{"compound": "Föppl-structure LiO", "system": "-1.5% uniaxial strain parallel to [1-100]", "method": "GLLB-SC", "effective mass of electrons [mₑ]": 0.99}
{"compound": "KInI3", "space_group": "R3, no. 146", "method": "WC", "effective mass of electrons [mₑ]": 0.33}
{"compound": "rh-In2O3", "system": "-4.5% uniaxial strain parallel to [1-100]", "method": "PBEsol", "effective mass of electrons [mₑ]": 0.16, "observed": "unstrained In2O3 (Ia-3): electron mass 0.3 m_e (density-of-states)"}
{"compound": "Pb3Cd2S5", "space_group": "I4/mmm, no. 139", "system": "(100)-plane biaxial strain: -1.5%", "method": "HISS+SOC", "effective mass of electrons [mₑ]": 0.22}
{"compound": "MgSiCl6", "space_group": "R-3, no. 148", "method": "LDA", "effective mass of electrons [mₑ]": 0.61}
{"compound": "Ag2CdSiS3Te", "space_group": "Cm, no. 8", "system": "(001)-plane biaxial strain: +0.8%", "method": "HSE06", "effective mass of electrons [mₑ]": 0.19}
{"compound": "SnGeSi2O8", "space_group": "Pm, no. 6", "system": "in the unit cell of TiGeSi2O8", "method": "mTASK", "effective mass of electrons [mₑ]": 0.44}
{"compound": "CaMgPH", "space_group": "R-3m", "system": "+2% biaxial strain in the (0001) plane, other dimensions held", "method": "TPSS", "effective mass of electrons [mₑ]": 0.50}
{"compound": "orthorhombic ZnGeN2", "space_group": "Pna2_1, no. 33", "method": "PBEsol", "effective mass of electrons [mₑ]": 0.18}
{"compound": "C2N2S3", "space_group": "Pnma, no. 62", "method": "optPBE-vdW", "effective mass of electrons [mₑ]": 0.87}
{"compound": "AgAlGeS4", "space_group": "I-4, no. 82", "method": "LDA", "remark": "doubtful", "effective mass of electrons [mₑ]": 0.34}
{"compound": "CsMgBiBr6", "space_group": "P-31c, no. 163", "method": "r2SCAN", "effective mass of electrons [mₑ]": 1.14}
{"compound": "LaIrH6", "space_group": "R-3m", "method": "TM", "effective mass of electrons [mₑ]": 0.61}
{"compound": "Sc2S3", "space_group": "Fddd", "system": "+0.8% uniaxial strain along [001]", "method": "PBEsol", "remark": "doubtful", "effective mass of electrons [mₑ]": 0.41}
{"compound": "CaGa4O7", "space_group": "C2/c, no. 15", "system": "+1% uniaxial strain parallel to [010]", "method": "EV93", "effective mass of electrons [mₑ]": 0.39}
{"compound": "Sc2CF2", "space_group": "R-3m, no. 166", "system": "[11-20]–[0001] shear strain: +0.75%", "method": "GLLB-SC", "remark": "doubtful: the result may have an error that comes from the set-up or the analysis", "effective mass of electrons [mₑ]": 0.74}
{"compound": "CuAgAl2S3Te", "space_group": "Pm", "method": "r2SCAN", "remark": "doubtful", "effective mass of electrons [mₑ]": 0.46}
{"compound": "ordered GeS0.25Se0.75", "space_group": "Pm, no. 6", "system": "-2% uniaxial strain parallel to [010]", "method": "rev-vdW-DF2", "effective mass of electrons [mₑ]": 0.25}
{"compound": "cubic perovskite SrSiO3", "system": "biaxially strained by -1.5% in the (001) plane, cell otherwise fixed", "method": "TASK", "effective mass of electrons [mₑ]": 0.38}
{"compound": "Mg2AgAlTe4", "space_group": "I-42m, no. 121", "system": "(100)-plane biaxial strain: -1%", "method": "r²SCAN+rVV10", "effective mass of electrons [mₑ]": 0.17}
{"compound": "BeZnSe2", "space_group": "Cm, no. 8", "system": "uniaxial strain ∥ [010]: +1.6%, transverse dimensions constant", "method": "PBEsol", "effective mass of electrons [mₑ]": 0.16}
{"compound": "C4H4N6S2", "space_group": "C2/c, no. 15", "method": "vdW-DF2", "remark": "doubtful", "effective mass of electrons [mₑ]": 4.77}
{"compound": "KAlTe2", "space_group": "Cccm, no. 66", "method": "AM05", "effective mass of electrons [mₑ]": 0.62}
{"compound": "In6Al3GaP10", "space_group": "Pm, no. 6", "system": "(100)-plane biaxial strain: -4.5%", "method": "r2SCAN", "effective mass of electrons [mₑ]": 0.38}
{"compound": "C30H18", "space_group": "P2_1/c, no. 14", "system": "6 GPa", "method": "SCC-DFTB+LJ (tight binding)", "effective mass of electrons [mₑ]": 3.06}
{"compound": "CsNa2AsO4", "space_group": "I-42m, no. 121", "method": "TASK", "effective mass of electrons [mₑ]": 0.61}
{"compound": "AuAl3In2Se8", "space_group": "P-4", "system": "on the lattice of AgAl3In2Se8", "method": "HLE16", "effective mass of electrons [mₑ]": 0.30}
{"compound": "C6H16I2N2Pd", "space_group": "C2/c, no. 15", "system": "4 GPa", "method": "r²SCAN+rVV10", "effective mass of electrons [mₑ]": 1.02}
{"compound": "huntite-type YAl3B4O12", "system": "12 GPa", "method": "r2SCAN", "effective mass of electrons [mₑ]": 2.20}
{"compound": "Li2Bi2ZrO4Se2", "space_group": "I4/mmm, no. 139", "method": "rev-vdW-DF2", "effective mass of electrons [mₑ]": 0.26}
{"compound": "Pb2MgZnSe4", "space_group": "Pm", "system": "on the lattice of Pb2CdZnSe4", "method": "r2SCAN", "effective mass of electrons [mₑ]": 0.57}
{"compound": "Ca2MoO5", "space_group": "I4mm, no. 107", "method": "HSE06", "effective mass of electrons [mₑ]": 3.41}